Relaxed structures from a DFT study of interstitial H near the interface of SiO2 on 4H-SiC(1-100)

They can include metastable forms and reference structures, such as a clean host or a free molecule. Learned potentials proposed many of the starting structures, and made any amorphous part.

A periodic cell (C80H5O69Si112, charge +1), relaxed in r2SCAN:
266
Lattice="12.3112 0 0 0 10.0772 0 -0.1149 0.7693 25.09" pbc="T T T"
Si 7.633 5.17 0.189
Si 4.532 5.275 0.209
C 7.765 7.075 0.196
C 1.496 7.19 0.243
C 4.608 7.19 0.19
H 3.027 10.038 0.17
Si 10.759 5.152 0.346
Si 1.483 5.299 0.315
C 10.748 7.043 0.372
C 6.083 4.572 1.045
Si 6.104 2.679 1.124
Si 3.041 2.789 1.12
C 9.161 4.548 1.12
Si 6.182 7.776 1.076
C 6.175 9.655 1.14
Si -0.005 2.66 1.159
Si 9.197 2.703 1.223
C -0.003 4.545 1.171
C 3.039 4.682 1.185
Si 3.045 7.77 1.158
Si 9.223 7.767 1.198
Si 12.284 7.77 1.19
C 3.053 9.636 1.194
C 12.246 9.648 1.191
C 9.207 9.661 1.171
Si 1.506 0.204 2.046
Si 4.602 0.21 2.022
C 1.542 2.095 2.023
C 4.562 2.105 1.997
Si 7.678 0.195 2.084
Si 10.735 0.194 2.099
C 7.641 2.09 2.055
C 10.754 2.089 2.068
Si 6.119 5.216 2.882
Si 9.187 5.219 2.916
C 3.057 7.143 2.927
C 6.156 7.117 2.856
C 9.211 7.115 2.943
C 12.291 7.109 2.942
Si 12.288 5.208 2.951
Si 3.05 5.255 2.957
Si 1.521 2.713 3.818
Si 4.579 2.713 3.8
Si 7.658 2.709 3.826
Si 10.749 2.71 3.836
C 1.516 4.602 3.84
C 4.592 4.604 3.803
C 7.652 4.597 3.797
C 10.733 4.597 3.812
Si 7.672 7.741 3.817
Si 10.752 7.739 3.84
Si 1.514 7.755 3.834
Si 4.609 7.758 3.791
C 1.507 9.642 3.82
C 4.603 9.646 3.798
C 7.673 9.629 3.838
C 10.742 9.627 3.851
Si 3.054 0.19 4.701
Si 6.131 0.192 4.709
Si 9.209 0.188 4.734
Si 12.285 0.191 4.726
C 3.052 2.086 4.697
C 6.119 2.085 4.687
C 9.205 2.085 4.712
C 12.288 2.088 4.707
Si 1.508 5.232 5.621
Si 4.592 5.231 5.588
Si 7.663 5.23 5.589
Si 10.739 5.231 5.599
C 1.513 7.126 5.609
C 4.602 7.128 5.572
C 7.671 7.123 5.588
C 10.748 7.121 5.608
Si 3.046 2.71 6.475
Si 6.128 2.709 6.462
Si 9.211 2.71 6.494
Si 12.279 2.712 6.487
C 3.055 4.601 6.494
C 6.124 4.596 6.464
C 9.207 4.6 6.481
C 12.271 4.602 6.497
Si -0.03 7.748 6.507
Si 3.061 7.747 6.487
Si 9.21 7.749 6.494
Si 6.137 7.75 6.477
C -0.028 9.636 6.497
C 3.051 9.636 6.477
C 6.134 9.637 6.478
C 9.214 9.637 6.501
C 4.591 2.083 7.328
C 1.5 2.085 7.358
C 7.666 2.085 7.354
C 10.752 2.093 7.396
Si 1.509 10.268 7.378
Si 4.592 10.265 7.358
Si 7.673 10.268 7.375
Si 10.752 10.272 7.399
Si 6.124 5.229 8.238
C 6.145 7.121 8.245
Si 3.055 5.228 8.286
Si 9.21 5.233 8.267
Si 12.263 5.231 8.286
C -0.037 7.124 8.29
C 3.063 7.122 8.27
C 9.212 7.126 8.269
Si 1.488 2.703 9.132
Si 4.595 2.709 9.085
Si 7.665 2.712 9.127
C 7.657 4.599 9.099
Si 4.623 7.737 9.147
C 4.598 9.62 9.124
C 7.681 9.638 9.147
Si 10.752 2.718 9.191
C 1.49 4.593 9.152
C 4.609 4.598 9.169
C 10.728 4.61 9.212
Si 1.514 7.748 9.158
Si 7.676 7.753 9.156
Si 10.731 7.754 9.189
C 1.502 9.635 9.157
C 10.756 9.642 9.177
C 3.053 2.052 9.916
C 6.111 2.075 9.963
C 9.197 2.084 10.026
Si 3.061 10.231 10.013
Si 6.129 10.268 10
C -0.014 2.103 10.112
Si -0.024 10.276 10.088
Si 9.217 10.278 10.052
Si 7.648 5.239 10.849
Si 1.484 5.24 10.923
C 1.519 7.131 10.935
C 4.664 7.117 10.933
C 7.681 7.137 10.941
Si 4.648 5.224 10.986
Si 10.719 5.262 11.023
C 10.712 7.155 10.998
Si 3.036 2.703 11.616
Si 6.068 2.68 11.718
C 3.034 4.591 11.749
Si 9.21 2.69 11.801
C 9.122 4.566 11.778
Si 3.11 7.701 11.781
Si -0.03 7.769 11.814
Si 6.173 7.805 11.836
C 3.074 9.572 11.797
C 6.138 9.679 11.768
C 9.219 9.697 11.844
Si -0.015 2.759 11.934
C 6.207 4.554 11.861
C -0.045 4.654 11.932
Si 9.175 7.82 11.882
C -0.022 9.631 11.886
C 4.516 2.093 12.594
C 7.603 2.12 12.638
C 1.611 2.052 12.653
C 10.734 2.091 12.723
Si 1.566 10.225 12.689
Si 4.591 10.279 12.657
Si 7.647 10.332 12.681
Si 10.759 10.295 12.797
O 8.699 4.949 13.151
O 3.28 6.929 13.237
O 12.242 7.112 13.319
Si 7.155 4.453 13.524
Si 2.989 5.337 13.457
O 6.379 7.497 13.467
O 8.972 7.565 13.517
Si 0.081 5.513 13.618
H 10.665 2.484 13.748
O 7.307 2.841 13.891
O 2.123 2.522 13.956
Si 3.766 2.776 14.127
H 4.623 9.822 14.062
O 1.561 5.248 14.202
O 1.712 9.712 14.221
O 7.607 9.723 14.198
O 4.005 4.404 14.332
Si 7.652 8.093 14.34
O 10.811 9.826 14.372
O 11.376 5.1 14.805
O 6.651 5.132 14.868
O 4.202 2.075 15.493
Si 1.745 8.996 15.662
O 2.781 7.739 15.75
O 7.643 7.816 15.94
Si 11.178 9.416 15.899
O 0.223 8.518 15.973
Si 11.334 4.697 16.368
Si 6.11 5.162 16.383
O 11.015 3.111 16.466
O 5.078 6.414 16.469
O 9.943 8.696 16.63
O 2.268 10.101 16.745
O 11.517 0.624 16.803
Si 3.984 7.528 16.825
Si 4.198 2.845 16.915
O 5.492 3.785 16.966
O 2.962 3.876 17.084
O 0.451 4.947 17.134
O 10.129 5.472 17.102
O 4.615 9.029 17.106
Si 8.494 8.348 17.247
O 7.419 5.27 17.281
Si 11.705 2.045 17.467
O 0.944 2.437 17.71
Si 3.575 10.163 17.709
Si 1.538 3.942 17.822
O 4.163 1.581 17.94
Si 8.8 5.537 18.017
O 7.744 9.62 17.999
O 3.257 7.099 18.224
O 8.659 7.146 18.366
O 11.048 2.149 18.937
O 8.897 4.37 19.166
O 3.165 9.607 19.187
O 1.819 4.353 19.362
Si 3.306 8.033 19.538
Si 8.04 10.218 19.501
O 9.602 9.794 19.617
O 7.898 1.783 19.8
O 4.809 7.818 20.148
Si 8.589 3.244 20.319
O 11.704 8.161 20.349
Si 11.31 2.166 20.534
O 2.103 7.607 20.5
O 7.028 9.319 20.532
Si 10.689 9.383 20.741
Si 1.224 4.35 20.86
O 0.232 3.082 21.023
Si 6.161 8.025 20.958
O 11.557 10.721 21.047
O 9.93 2.789 21.108
O 0.395 5.739 21.064
Si 0.614 7.344 21.076
O 6.92 6.631 21.222
O 7.803 4.16 21.452
O 2.472 4.185 21.925
O 9.675 8.989 21.933
Si 7.837 5.62 22.163
O 9.242 6.443 22.333
O 0.62 7.903 22.582
O 5.392 8.025 22.582
H 5.221 7.07 22.748
Si 9.37 7.912 23.063
O 2.938 8.979 23.123
Si 2.763 4.545 23.473
O 5.124 10.375 23.611
O 4.114 5.504 23.727
O 7.29 5.497 23.696
Si 1.391 8.798 23.658
Si 4.426 8.92 23.706
O 0.788 10.319 23.686
O 7.691 0.904 23.839
O 10.52 0.884 23.88
O 1.476 5.446 23.897
O 7.967 8.24 23.875
H 10.706 5.512 24.023
O 10.637 8.147 24.046
Si 6.22 1.096 24.535
O 2.912 3.303 24.547
Si 12.002 1.054 24.567
Si 9.103 1.22 24.599
O 5.951 2.697 24.727
O -0.071 2.671 24.763
O 9.095 2.842 24.806

A periodic cell (C80H5O69Si112, charge +1), relaxed in r2SCAN:
266
Lattice="12.3112 0 0 0 10.0772 0 -0.1149 0.7693 25.09" pbc="T T T"
C 4.635 7.153 0.126
Si 4.551 5.24 0.176
C 7.768 7.018 0.199
C 1.518 7.162 0.215
H 3.061 10.009 0.16
Si 7.656 5.125 0.284
Si 10.749 5.107 0.348
Si 1.497 5.272 0.308
C 10.743 6.996 0.311
Si 6.177 7.737 1.05
Si 3.041 2.755 1.123
C 6.082 4.536 1.083
Si 3.08 7.739 1.112
Si 12.291 7.736 1.137
C 6.187 9.625 1.147
Si 0.002 2.629 1.154
Si 6.112 2.653 1.153
Si 9.207 2.666 1.242
C 0.001 4.515 1.16
C 9.184 4.51 1.182
C 3.05 4.65 1.179
Si 9.232 7.728 1.173
C 3.066 9.606 1.182
C 9.214 9.624 1.173
C 12.255 9.614 1.177
Si 1.519 0.17 2.033
Si 4.608 0.175 2.018
C 1.543 2.064 2.027
C 4.565 2.071 2.001
Si 7.683 0.161 2.088
Si 10.747 0.16 2.092
C 7.651 2.056 2.072
C 10.766 2.054 2.072
C 6.159 7.093 2.849
Si 3.058 5.23 2.946
Si 6.116 5.192 2.896
Si 9.203 5.191 2.944
Si 12.293 5.183 2.942
C 3.069 7.118 2.902
C 9.22 7.088 2.931
C 12.291 7.084 2.909
Si 1.525 2.689 3.815
Si 4.582 2.69 3.801
Si 7.665 2.686 3.836
Si 10.758 2.685 3.838
C 1.521 4.58 3.835
C 4.591 4.58 3.814
C 7.656 4.575 3.813
C 10.748 4.573 3.828
Si 1.522 7.729 3.804
Si 4.613 7.733 3.779
Si 7.677 7.716 3.806
Si 10.76 7.715 3.824
C 1.513 9.616 3.811
C 4.609 9.621 3.798
C 7.681 9.603 3.841
C 10.751 9.603 3.847
Si -0.017 0.169 4.718
Si 3.059 0.168 4.694
Si 6.136 0.17 4.705
Si 9.217 0.165 4.73
C -0.015 2.066 4.711
C 3.055 2.064 4.699
C 6.123 2.064 4.692
C 9.214 2.063 4.718
Si 1.512 5.214 5.614
Si 4.593 5.213 5.59
Si 7.666 5.212 5.595
Si 10.749 5.212 5.604
C 1.517 7.108 5.592
C 4.605 7.11 5.567
C 7.676 7.104 5.584
C 10.755 7.103 5.599
Si -0.026 2.697 6.487
Si 3.049 2.695 6.474
Si 6.13 2.694 6.463
Si 9.217 2.696 6.495
C 3.056 4.586 6.499
C 6.125 4.581 6.472
C 9.212 4.585 6.489
C 12.278 4.586 6.503
Si -0.024 7.733 6.495
Si 3.063 7.732 6.475
Si 6.14 7.734 6.469
Si 9.216 7.733 6.485
C -0.022 9.62 6.492
C 3.054 9.62 6.473
C 6.139 9.621 6.477
C 9.22 9.621 6.5
C 4.594 2.07 7.332
C 1.504 2.072 7.362
C 7.67 2.073 7.357
C 10.758 2.081 7.4
Si 1.514 10.255 7.371
Si 4.596 10.252 7.352
Si 7.678 10.256 7.369
Si 10.758 10.259 7.392
Si 6.125 5.219 8.241
C 6.147 7.111 8.242
Si 3.055 5.218 8.289
Si 9.212 5.224 8.27
Si 12.267 5.222 8.287
C -0.033 7.115 8.283
C 3.063 7.113 8.265
C 9.215 7.117 8.265
Si 1.492 2.697 9.133
Si 4.597 2.702 9.086
Si 7.667 2.706 9.126
C 7.658 4.593 9.108
Si 4.623 7.729 9.139
Si 7.678 7.746 9.147
C 4.601 9.613 9.12
C 7.684 9.631 9.144
Si 10.756 2.713 9.191
C 1.49 4.587 9.163
C 4.61 4.591 9.178
C 10.732 4.604 9.219
Si 1.516 7.741 9.15
Si 10.736 7.747 9.179
C 1.507 9.628 9.152
C 10.76 9.636 9.172
C 3.056 2.047 9.922
C 6.114 2.072 9.97
C 9.199 2.08 10.027
Si 3.066 10.227 10.005
Si 6.132 10.264 9.995
Si 9.22 10.275 10.043
C -0.01 2.102 10.116
Si -0.019 10.274 10.076
Si 1.479 5.239 10.932
Si 7.646 5.238 10.857
C 1.518 7.129 10.933
C 4.661 7.114 10.93
C 7.681 7.136 10.935
Si 4.646 5.222 10.994
Si 10.718 5.261 11.028
C 10.715 7.154 10.993
Si 3.038 2.703 11.619
Si 6.069 2.684 11.724
Si 9.209 2.693 11.797
C 3.029 4.59 11.76
C 9.12 4.569 11.787
Si 3.107 7.7 11.776
Si -0.028 7.772 11.807
Si 6.17 7.802 11.821
C 3.078 9.572 11.79
C 6.139 9.677 11.765
C 9.224 9.698 11.836
Si -0.013 2.764 11.938
C 6.207 4.558 11.884
Si 9.179 7.821 11.865
C -0.017 9.633 11.869
C -0.055 4.661 11.96
C 4.518 2.096 12.602
C 7.605 2.123 12.642
C 1.615 2.055 12.659
C 10.734 2.096 12.716
Si 1.569 10.23 12.669
Si 4.592 10.28 12.655
Si 7.651 10.336 12.667
Si 10.769 10.304 12.77
O 8.707 4.941 13.168
O 3.266 6.929 13.234
O 12.242 7.131 13.321
Si 2.975 5.339 13.464
O 6.374 7.48 13.454
O 8.975 7.562 13.502
Si 7.164 4.451 13.553
Si 0.064 5.538 13.65
H 10.661 2.473 13.746
O 7.313 2.834 13.903
O 2.13 2.515 13.967
Si 3.773 2.785 14.135
H 4.623 9.82 14.06
O 1.548 5.251 14.222
O 1.712 9.708 14.194
O 7.609 9.721 14.184
O 4.002 4.418 14.343
Si 7.647 8.091 14.302
O 10.856 9.857 14.35
O 6.718 5.114 14.941
O 11.36 5.212 14.887
O 4.231 2.11 15.508
Si 1.783 9.017 15.639
O 2.833 7.77 15.718
O 7.637 7.827 15.907
Si 11.219 9.457 15.87
O 0.257 8.556 15.984
Si 11.339 4.742 16.43
Si 6.148 5.173 16.446
O 11.017 3.155 16.463
O 5.125 6.433 16.525
O 9.955 8.737 16.552
O 2.31 10.151 16.686
O 11.509 0.66 16.805
Si 3.996 7.54 16.836
Si 4.211 2.858 16.94
O 5.503 3.807 17.025
O 2.956 3.865 17.12
Si 8.485 8.486 17.142
O 4.626 9.035 17.145
O 0.46 4.97 17.181
O 10.146 5.436 17.306
O 7.454 5.252 17.406
Si 11.678 2.078 17.474
Si 3.571 10.178 17.709
O 0.907 2.458 17.775
O 7.754 9.78 17.849
Si 1.539 3.954 17.869
O 4.184 1.586 17.954
Si 8.79 5.754 18.095
O 3.182 7.109 18.179
O 8.641 7.345 18.319
O 10.948 2.203 18.922
O 3.061 9.623 19.148
O 1.809 4.363 19.406
Si 7.958 10.222 19.414
Si 3.207 8.044 19.503
O 8.768 4.983 19.643
O 9.517 9.829 19.607
O 7.823 1.834 19.726
O 4.688 7.836 20.104
O 1.963 7.615 20.403
O 11.578 8.142 20.387
O 6.906 9.385 20.353
Si 11.252 2.172 20.515
Si 8.448 3.148 20.451
O 6.92 6.721 20.783
Si 10.577 9.381 20.754
Si 1.184 4.347 20.893
Si 6.031 8.101 20.927
O 11.449 0.652 21.032
O 0.158 3.089 21.004
O 9.86 2.826 21.105
O 0.332 5.726 21.088
Si 8.072 5.679 21.148
Si 0.531 7.34 21.08
O 7.59 4.106 21.451
O 2.417 4.121 21.948
O 9.542 8.989 21.927
O 9.187 6.433 22.036
O 5.535 8.241 22.452
O 0.608 7.91 22.572
Si 9.283 7.814 22.989
O 2.978 8.913 23.072
Si 2.752 4.478 23.495
Si 1.447 8.776 23.629
Si 4.526 8.856 23.566
H 7.187 4.459 23.698
O 0.811 10.294 23.674
O 5.042 10.418 23.683
O 7.686 0.861 23.844
O 4.121 5.368 23.753
O 7.446 5.385 23.806
O 10.523 0.839 23.881
O 1.475 5.407 23.896
O 7.928 8.09 23.854
H 10.623 5.436 24.027
O 10.572 8.003 23.957
Si 6.204 1.071 24.544
Si 12.016 1.019 24.557
Si 9.102 1.177 24.606
O 2.865 3.228 24.563
O 6.006 2.698 24.734
O -0.078 2.64 24.755
O 9.091 2.804 24.816

A periodic cell (C80H5O69Si112, charge -1), relaxed in r2SCAN:
266
Lattice="12.3112 0 0 0 10.0772 0 -0.1149 0.7693 25.09" pbc="T T T"
Si 7.628 5.153 0.194
Si 4.515 5.283 0.191
C 7.803 7.034 0.19
C 4.537 7.155 0.188
H 3.033 10.012 0.191
Si 1.477 5.292 0.317
C 1.48 7.179 0.251
Si 10.744 5.135 0.366
C 10.753 7.026 0.376
Si 6.164 7.833 0.847
Si 6.095 2.694 1.137
Si 3.018 2.776 1.132
C 9.153 4.529 1.145
C 6.073 4.576 1.056
Si 3.048 7.745 1.144
Si 12.288 2.642 1.167
Si 9.181 2.689 1.237
C 12.298 4.528 1.182
C 3.021 4.661 1.196
Si 9.214 7.751 1.188
Si 12.282 7.753 1.187
C 3.033 9.62 1.218
C 9.175 9.649 1.181
C 12.223 9.631 1.202
C 6.14 9.702 1.176
Si 1.491 0.186 2.046
Si 4.584 0.207 2.031
C 1.518 2.078 2.041
C 4.543 2.106 2.011
Si 7.641 0.192 2.087
Si 10.709 0.179 2.097
C 7.632 2.089 2.079
C 10.738 2.073 2.084
C 6.147 7.135 2.822
Si 6.108 5.248 2.863
Si 9.174 5.211 2.92
C 3.042 7.134 2.939
C 9.206 7.106 2.946
Si 3.041 5.249 2.951
Si 12.28 5.198 2.953
C 12.282 7.099 2.953
Si 1.507 2.703 3.819
Si 4.567 2.715 3.795
Si 7.645 2.711 3.829
Si 10.735 2.7 3.839
C 4.584 4.604 3.807
C 7.638 4.598 3.806
C 10.723 4.588 3.824
Si 1.51 7.743 3.831
Si 4.617 7.749 3.76
Si 7.641 7.733 3.786
Si 10.739 7.729 3.835
C 1.49 9.632 3.833
C 4.585 9.641 3.816
C 7.661 9.624 3.849
C 1.505 4.591 3.851
C 10.727 9.618 3.859
Si 3.043 0.181 4.7
Si 6.116 0.186 4.704
Si 9.191 0.179 4.731
Si 12.271 0.181 4.723
C 3.039 2.08 4.705
C 6.106 2.082 4.696
C 9.193 2.079 4.725
C 12.275 2.079 4.719
Si 1.5 5.225 5.618
Si 4.585 5.231 5.577
Si 7.652 5.23 5.581
Si 10.73 5.224 5.598
C 1.503 7.119 5.62
C 4.594 7.126 5.573
C 7.663 7.121 5.587
C 10.739 7.114 5.615
Si 3.037 2.705 6.47
Si 6.117 2.705 6.457
Si 9.201 2.705 6.492
Si 12.269 2.705 6.487
C 3.048 4.596 6.499
C 6.114 4.592 6.469
C 9.197 4.595 6.487
C 12.261 4.595 6.505
Si 3.056 7.741 6.479
Si 6.129 7.744 6.467
Si 9.197 7.742 6.487
Si 12.273 7.741 6.505
C 3.038 9.63 6.487
C 6.125 9.633 6.485
C 9.205 9.631 6.509
C 12.272 9.629 6.505
C 4.582 2.078 7.333
C 1.49 2.079 7.364
C 7.656 2.08 7.36
C 10.742 2.087 7.404
Si 1.499 10.261 7.376
Si 4.583 10.259 7.354
Si 7.663 10.263 7.372
Si 10.742 10.265 7.397
Si 6.117 5.225 8.232
C 6.139 7.117 8.247
Si 3.049 5.223 8.281
Si 9.201 5.228 8.263
Si 12.255 5.225 8.284
C 3.056 7.117 8.275
C 9.205 7.121 8.273
C 12.267 7.118 8.296
Si 1.481 2.697 9.129
Si 4.587 2.704 9.081
Si 7.657 2.707 9.123
C 7.649 4.595 9.103
Si 4.617 7.731 9.142
C 4.59 9.616 9.127
Si 10.744 2.713 9.188
C 1.484 4.588 9.155
C 4.603 4.593 9.172
C 10.721 4.605 9.217
Si 1.508 7.742 9.155
Si 7.669 7.747 9.152
Si 10.724 7.748 9.186
C 1.495 9.629 9.162
C 7.674 9.633 9.151
C 10.749 9.637 9.182
C 3.047 2.047 9.919
C 6.103 2.07 9.966
C 9.189 2.079 10.028
Si 3.054 10.226 10.01
Si 6.123 10.262 9.998
C -0.021 2.098 10.115
Si -0.03 10.27 10.087
Si 9.21 10.272 10.05
Si 7.643 5.234 10.847
Si 1.48 5.235 10.92
C 1.514 7.126 10.938
C 4.661 7.113 10.933
C 7.676 7.133 10.943
Si 4.644 5.219 10.982
Si 10.714 5.257 11.021
C 10.707 7.15 11
Si 3.031 2.699 11.614
Si 6.063 2.675 11.716
C 3.03 4.587 11.749
Si 9.204 2.685 11.797
C 9.117 4.561 11.779
Si 3.106 7.696 11.777
Si -0.034 7.763 11.815
Si 6.169 7.8 11.836
C 3.069 9.568 11.799
C 6.133 9.674 11.769
C 9.216 9.693 11.845
Si -0.021 2.754 11.93
C 6.203 4.549 11.864
C -0.049 4.649 11.933
Si 9.171 7.815 11.88
C -0.024 9.626 11.889
C 4.51 2.089 12.595
C 7.598 2.115 12.637
C 1.607 2.051 12.652
C 10.729 2.088 12.722
Si 1.564 10.224 12.69
Si 4.586 10.275 12.657
Si 7.644 10.326 12.679
Si 10.758 10.292 12.796
O 8.696 4.941 13.154
O 3.28 6.924 13.232
O 12.235 7.104 13.32
Si 7.152 4.446 13.525
Si 2.987 5.333 13.453
O 6.379 7.493 13.468
O 8.971 7.56 13.515
Si 0.079 5.505 13.618
H 10.661 2.479 13.747
O 7.304 2.833 13.892
O 2.117 2.523 13.955
Si 3.762 2.773 14.127
H 4.621 9.82 14.062
O 1.561 5.247 14.2
O 1.719 9.736 14.228
O 7.606 9.717 14.196
O 4.003 4.401 14.329
Si 7.652 8.087 14.342
O 10.825 9.832 14.372
O 11.381 5.08 14.804
O 6.655 5.122 14.871
O 4.2 2.073 15.49
O 2.803 7.749 15.712
Si 1.767 9.004 15.665
O 7.652 7.807 15.936
Si 11.194 9.405 15.896
O 0.245 8.518 15.961
Si 11.333 4.675 16.37
Si 6.112 5.162 16.389
O 5.076 6.409 16.445
O 11.021 3.087 16.456
O 9.969 8.644 16.59
O 11.509 0.606 16.817
Si 3.989 7.53 16.811
O 2.286 10.092 16.763
Si 4.198 2.836 16.92
O 5.488 3.782 16.958
O 2.955 3.857 17.086
O 0.448 4.924 17.137
O 10.119 5.449 17.081
O 4.633 9.027 17.072
Si 8.519 8.344 17.239
O 7.417 5.271 17.286
Si 11.7 2.03 17.48
O 0.942 2.419 17.708
Si 3.603 10.142 17.726
Si 1.536 3.925 17.84
O 4.179 1.57 17.936
O 7.818 9.65 17.945
Si 8.803 5.531 18.023
O 3.226 7.109 18.18
O 8.686 7.141 18.349
O 11.043 2.159 18.94
O 8.914 4.361 19.154
O 3.226 9.577 19.196
O 1.821 4.332 19.372
Si 3.393 7.99 19.54
Si 8.065 10.202 19.491
O 9.641 9.789 19.609
O 7.926 1.785 19.769
O 4.918 7.72 19.993
Si 8.573 3.249 20.325
O 11.787 8.188 20.32
O 7.062 9.309 20.441
Si 11.295 2.174 20.546
O 2.177 7.574 20.492
Si 10.732 9.372 20.733
Si 1.226 4.354 20.88
O 11.566 0.656 21.047
O 0.207 3.105 21.017
Si 6.12 8.077 21.027
O 9.917 2.797 21.115
O 0.424 5.76 21.056
Si 0.685 7.364 21.078
O 6.944 6.694 21.276
O 7.779 4.182 21.422
O 2.451 4.147 21.947
O 9.747 8.93 21.921
Si 7.818 5.645 22.168
O 9.282 6.389 22.314
O 5.362 8.442 22.372
O 0.683 7.931 22.57
Si 9.44 7.848 23.053
O 2.993 9.008 23.197
Si 2.745 4.501 23.505
O 7.345 5.447 23.715
Si 1.469 8.815 23.665
Si 4.598 9.022 23.679
O 0.765 10.309 23.699
O 4.815 10.694 23.706
O 7.626 0.922 23.849
O 4.097 5.397 23.771
O 10.477 0.854 23.895
O 1.454 5.417 23.907
O 8.069 8.184 23.882
H 10.677 5.477 24.049
O 10.71 8.087 24.04
H 6.171 9.109 24.337
Si 6.123 1.119 24.536
Si 11.969 1.025 24.571
Si 9.045 1.202 24.6
O 2.834 3.252 24.577
O -0.113 2.648 24.776
O 5.983 2.753 24.75
O 9.087 2.824 24.824
